DFT results

Within transition-state theory on r²SCAN+rVV10, the reaction SbH3(g) → SbH2* + H* (dissociative adsorption; SbH2 goes to the Ge atom and H to the Si atom) at the two atoms of one dimer (bare Si and bare Ge) on 2×1-reconstructed Si(001), otherwise H-terminated (A = 2.36 nm² per surface cell) (remark: this method missed its lab check on barriers) is found to have a base-10 logarithm of the rate constant (s⁻¹) at 1000 °C, with the adsorbed state as the initial state of 10.8.

Within transition-state theory on rev-vdW-DF2//r²SCAN+rVV10, the reaction SiH2Cl* → SiH2* + Cl* (decomposition of an adsorbed fragment; the group's Cl moves to a surface Si atom that is three or more bonds from its site, and its Si atom bonds to a surface Si atom that is two bonds from its site) at the two atoms of one dimer (Si-SiH2Cl and Si-Cl) on otherwise bare Si(001)-(2×1) strained +3.0% in plane (A = 2.51 nm² per surface cell) (remark: r2SCAN+rVV10 missed its lab check on barriers; a bare dimer is flat rather than buckled in some state; on this stretched face a flat dimer may be lower; the path was followed in a higher electronic state) is found to have a log10 of the rate constant in s⁻¹ from an intermediate at 400 °C of 6.6, a log10 of the rate constant in s⁻¹ from an intermediate at 600 °C of 7.8, a log10 of the rate constant in s⁻¹ from an intermediate at 800 °C of 8.6 and a log10 of the rate constant in s⁻¹ from an intermediate at 1000 °C of 9.1.

The reaction Ga(CH3)2* + H* → GaCH3* + CH4(g) (elimination from an adsorbed fragment; the group's CH3 leaves with the other site's H) at two bonded surface atoms (Ga-H and N-Ga(CH3)2) on otherwise clean GaN(10-10) surface (A = 1.32 nm² per surface cell) was studied in transition-state theory on ωB97M-V//r²SCAN+rVV10 (remark: not checked against measurements), where its log10 k (k in s⁻¹) at 700 °C equals -0.2, its log10 k (k in s⁻¹) at 900 °C equals 2.2 and its log10 k (k in s⁻¹) at 1100 °C equals 3.8.

Within transition-state theory on HSE06-D3(BJ)//r²SCAN+rVV10 with a ωB97M-V cluster correction, the reaction H* + H* → H2(g) (recombinative desorption) at the two atoms of one dimer (Ge-H and Ge-H) on Ge(001)-(2×1)-H surface (A = 2.56 nm² per surface cell) (remark: r2SCAN+rVV10 missed its lab check on barriers) is found to have a log10 k (k in s⁻¹) at 300 °C of -7.7, a log10 k (k in s⁻¹) at 400 °C of -4.5 and a log10 k (k in s⁻¹) at 500 °C of -2.1.

Within transition-state theory on rev-vdW-DF2//r²SCAN+rVV10, the reaction O-Ru(EtCp)* + H2O + H2O → O-Ru(OH)* + EtCpH + H2O (co-reactant's ligand exchange; following O-H* + Ru(EtCp)(dmpd) → O-Ru(EtCp)* + Hdmpd; the grafted Ru is bonded to one O and one OH of the surface; dmpd = 2,4-dimethylpentadienyl) on α-cristobalite SiO2(101) with 4.9 Q3 silanols (single Si-OH) per nm² (A = 1.63 nm² per surface cell) (remark: r2SCAN+rVV10 missed its lab check on barriers; a lower path may exist; a spin crossing wasn't calculated; the products lie above the transition state) is found to have a base-10 logarithm of the rate constant (s⁻¹) at 100 °C, with the adsorbed state as the initial state of -1.6, a base-10 logarithm of the rate constant (s⁻¹) at 200 °C, with the adsorbed state as the initial state of 1.4, a base-10 logarithm of the rate constant (s⁻¹) at 300 °C, with the adsorbed state as the initial state of 3.3 and a base-10 logarithm of the rate constant (s⁻¹) at 400 °C, with the adsorbed state as the initial state of 4.7.

Within transition-state theory on RPBE//r²SCAN+rVV10, the etch step *WOF3 + *F → WOF4(g) (the W is an adatom, and takes F from the terrace) on W(110) with 3.5×10¹⁴ cm⁻² F adsorbed on the terrace (surface area of 1.13 nm² per cell) (remark: not checked against measurements; a higher saddle may lie on the way; the products lie above the transition state) is found to have a log10 k for crossing the barrier at 25 °C (k in s⁻¹) of -4.9, a log10 k for crossing the barrier at 250 °C (k in s⁻¹) of 2.5 and a log10 k for crossing the barrier at 600 °C (k in s⁻¹) of 6.5.

The reaction O-MoF5* + H2O → O-MoF4(OH)* + HF (co-reactant's ligand exchange; following O-H* + MoF6 → O-MoF5* + HF; the grafted Mo is bonded to one O of the surface) on hydroxyl-terminated α-Al2O3(0001), 15.3 bridging OH per nm² (A = 1.37 nm² per surface cell) was studied in transition-state theory on r²SCAN+rVV10 (remark: this method missed its lab check on barriers; the saddle may be that of another motion), where its base-10 logarithm of the rate constant (s⁻¹) at 300 °C, with the adsorbed state as the initial state equals 4.4 and its base-10 logarithm of the rate constant (s⁻¹) at 400 °C, with the adsorbed state as the initial state equals 5.2.

Within transition-state theory on rev-vdW-DF2//r²SCAN+rVV10, the ligand transfer F* + SiCl(CH3)3 → Cl* + SiF(CH3)3, which hands Cl to a top Zr atom (originally bonded to 6 F) on β-ZrF4(100) (1.54 nm² cell) (remark: r2SCAN+rVV10 missed its lab check on barriers; a lower path may exist) is found to have a base-10 logarithm of the forward rate constant in s⁻¹ at 150 °C, with the adsorbed state as the initial state of 1.5, a base-10 logarithm of the forward rate constant in s⁻¹ at 250 °C, with the adsorbed state as the initial state of 3.6 and a base-10 logarithm of the forward rate constant in s⁻¹ at 350 °C, with the adsorbed state as the initial state of 5.0.

The reaction NH2* + H* → NH3(g) (recombinative desorption) at an adatom and the nearest rest atom (N-H and Al-NH2) on otherwise H-covered AlN(0001)-2×2 with N adatoms (1.00 nm² cell) was studied in transition-state theory on RPBE//r²SCAN+rVV10 (remark: r2SCAN+rVV10 missed its lab check on barriers; the products lie above the transition state), where its log₁₀ k at 1100 °C (barrier crossing, k in s⁻¹) equals 5.5, its log₁₀ k at 1350 °C (barrier crossing, k in s⁻¹) equals 6.6 and its log₁₀ k at 1600 °C (barrier crossing, k in s⁻¹) equals 7.4.

The etch step *ReF2 + *F → ReF3(g) (the Re is an adatom, and takes F from the terrace) on Re(0001) with 1.0×10¹⁴ cm⁻² F adsorbed on the terrace (surface area of 1.05 nm² per cell) was studied in transition-state theory on RPBE//r²SCAN+rVV10 (remark: not checked against measurements; the products lie above the transition state), where its log10 k for crossing the barrier at 25 °C (k in s⁻¹) equals 6.2, its log10 k for crossing the barrier at 250 °C (k in s⁻¹) equals 9.2 and its log10 k for crossing the barrier at 600 °C (k in s⁻¹) equals 10.7.

The ligand transfer O* + TiF4 → O-TiF3* + F*, which hands F to a top Hf atom (originally bonded to 5 O) on adsorbate-free amorphous HfO2 (surface area of 1.19 nm² per cell) was studied in transition-state theory on r²SCAN+rVV10 (remark: not checked against measurements; a higher saddle may lie on the way; a ligand has nearly transferred in the adsorbed state; one patch of a glass that a learned potential made), where its base-10 logarithm of the forward rate constant in s⁻¹ at 150 °C, with the adsorbed state as the initial state equals 2.0, its base-10 logarithm of the forward rate constant in s⁻¹ at 250 °C, with the adsorbed state as the initial state equals 4.0 and its base-10 logarithm of the forward rate constant in s⁻¹ at 350 °C, with the adsorbed state as the initial state equals 5.4.

Within transition-state theory on rev-vdW-DF2//r²SCAN+rVV10, the etch step *RhCl + *Cl → RhCl2(g) (the Rh is an adatom, and takes Cl from the terrace) on Rh(111) with 4.0×10¹⁴ cm⁻² Cl adsorbed on the terrace (surface area of 0.99 nm² per cell) (remark: not checked against measurements; a higher saddle may lie on the way; its electronic state is in doubt; r2SCAN+rVV10's magnetism here may be an artefact; the products lie above the transition state) is found to have a log10 k for crossing the barrier at 25 °C (k in s⁻¹) of 11.7.

The reaction Cl* + H* → HCl(g) (recombinative desorption) at an atom of a step's edge and the lower terrace's nearest (C-Cl and Si-H) on otherwise H-covered 4H-SiC(0001) with bilayer steps (2.62 nm² cell) was studied in transition-state theory on HSE06-D3(BJ)//r²SCAN+rVV10 (remark: r2SCAN+rVV10 missed its lab check on barriers), where its log10 k (k in s⁻¹) at 1100 °C equals 4.5, its log10 k (k in s⁻¹) at 1350 °C equals 6.0 and its log10 k (k in s⁻¹) at 1600 °C equals 7.1.

The reaction Hf(NMe2)4 → Hf(NMe2)3* + NMe2* (dissociative adsorption) on pristine Ru(0001) surface (A = 1.01 nm² per surface cell) was studied in transition-state theory on rev-vdW-DF2//r²SCAN+rVV10 (remark: r2SCAN+rVV10 missed its lab check on barriers; crowded by its periodic images), where its base-10 logarithm of the rate constant (s⁻¹) at 100 °C, with the adsorbed state as the initial state equals 4.4, its base-10 logarithm of the rate constant (s⁻¹) at 200 °C, with the adsorbed state as the initial state equals 6.2, its base-10 logarithm of the rate constant (s⁻¹) at 300 °C, with the adsorbed state as the initial state equals 7.4 and its base-10 logarithm of the rate constant (s⁻¹) at 400 °C, with the adsorbed state as the initial state equals 8.2.

The etch step *NbOCl2 + *Cl → NbOCl3(g) (the Nb is an adatom, and takes Cl from the terrace) on Nb(110) with 4.9 Cl per nm² on its terrace (1.23 nm² cell) was studied in transition-state theory on rev-vdW-DF2//r²SCAN+rVV10 (remark: not checked against measurements; the initial surface has a lower form; the products lie above the transition state), where its log10 k for crossing the barrier at 25 °C (k in s⁻¹) equals 10.4, its log10 k for crossing the barrier at 250 °C (k in s⁻¹) equals 11.3 and its log10 k for crossing the barrier at 600 °C (k in s⁻¹) equals 11.8.

Within transition-state theory on r²SCAN+rVV10, the reaction O-H* + AlMe2Cl → O-AlMeCl* + CH4 (first ligand exchange) on hydroxylated monoclinic-phase ZrO2 (-111), bridging OH site density 4.5 per nm² (A = 1.33 nm² per surface cell) (remark: this method missed its lab check on barriers; a lower path may exist) is found to have a base-10 logarithm of the rate constant (s⁻¹) at 100 °C, with the adsorbed state as the initial state of 6.0, a base-10 logarithm of the rate constant (s⁻¹) at 200 °C, with the adsorbed state as the initial state of 7.5, a base-10 logarithm of the rate constant (s⁻¹) at 300 °C, with the adsorbed state as the initial state of 8.5 and a base-10 logarithm of the rate constant (s⁻¹) at 400 °C, with the adsorbed state as the initial state of 9.2.

Within transition-state theory on rev-vdW-DF2//r²SCAN+rVV10, the ligand transfer F* + AlCl(CH3)2 → Cl* + AlF(CH3)2, which hands Cl to a top La atom (originally bonded to 9 F) on LaF3(0001) surface (surface area of 1.33 nm² per cell) (remark: r2SCAN+rVV10 missed its lab check on barriers; a higher saddle may lie on the way; a lower path may exist; the products lie above the transition state; the saddle may be that of another motion) is found to have a base-10 logarithm of the forward rate constant in s⁻¹ at 150 °C, with the adsorbed state as the initial state of 7.5, a base-10 logarithm of the forward rate constant in s⁻¹ at 250 °C, with the adsorbed state as the initial state of 8.6 and a base-10 logarithm of the forward rate constant in s⁻¹ at 350 °C, with the adsorbed state as the initial state of 9.3.

The reaction P (adatom) + Si (top layer) → P (top layer) + Si (adatom) (an adatom's exchange into the top layer) on clean Si(001)-(2×1) under +1.5% biaxial strain (A = 2.44 nm² per surface cell) was studied in transition-state theory on r²SCAN+rVV10 (remark: not checked against measurements; a bare dimer is flat rather than buckled in some state; on this stretched face a flat dimer may be lower), where its log10 k (k in s⁻¹) at 400 °C equals 5.1, its log10 k (k in s⁻¹) at 600 °C equals 6.9, its log10 k (k in s⁻¹) at 800 °C equals 8.1 and its log10 k (k in s⁻¹) at 1000 °C equals 8.8.

Within transition-state theory on RPBE//r²SCAN+rVV10, the reaction Cl* + H* → HCl(g) (recombinative desorption) at neighbouring atoms of two dimers in one row (Ge-Cl and Ge-H) on Ge0.875Sn0.125(001) 2×1 surface with spectator H adatoms away from the reaction site, its in-plane lattice fixed to that of Ge (−1.9% strain) (A = 2.56 nm² per surface cell) (remark: r2SCAN+rVV10 missed its lab check on barriers; one random arrangement of the alloy; the products lie above the transition state; the saddle may be that of another motion) is found to have a log10 k (k in s⁻¹) at 300 °C of -0.2, a log10 k (k in s⁻¹) at 400 °C of 1.9 and a log10 k (k in s⁻¹) at 500 °C of 3.4.

The reaction WCl5 → WCl4* + Cl* (dissociative adsorption) on pristine Ir(111) surface (A = 1.02 nm² per surface cell) was studied in transition-state theory on r²SCAN+rVV10 (remark: this method missed its lab check on barriers), where its base-10 logarithm of the rate constant (s⁻¹) at 100 °C, with the adsorbed state as the initial state equals 10.3, its base-10 logarithm of the rate constant (s⁻¹) at 200 °C, with the adsorbed state as the initial state equals 10.8, its base-10 logarithm of the rate constant (s⁻¹) at 300 °C, with the adsorbed state as the initial state equals 11.2 and its base-10 logarithm of the rate constant (s⁻¹) at 400 °C, with the adsorbed state as the initial state equals 11.4.

Within transition-state theory on HSE06-D3(BJ)//r²SCAN+rVV10, the reaction H* + H* → H2(g) (recombinative desorption) at neighbouring atoms of two dimers in one row (Ge-H and Ge-H) on H-covered Ge(001)-(2×1) with one C atom as the other half of the first atom's dimer (A = 2.56 nm² per surface cell) (remark: r2SCAN+rVV10 missed its lab check on barriers) is found to have a log10 k (k in s⁻¹) at 300 °C of -1.9, a log10 k (k in s⁻¹) at 400 °C of 0.4 and a log10 k (k in s⁻¹) at 500 °C of 2.0.